CdGeN2 (space group Pna21)
functional: a calculation of effective masses (r2SCAN on HSE06's structure, without spin-orbit coupling)
separation ΔE between the top valence band and the next lower band at the hole band edge: 0.00 eV

Ag2BeO4Si (space group Pca21)
functional: a calculation of effective masses (r2SCAN on HSE06's structure, without spin-orbit coupling)
separation ΔE between the top valence band and the next lower band at the hole band edge: 0.16 eV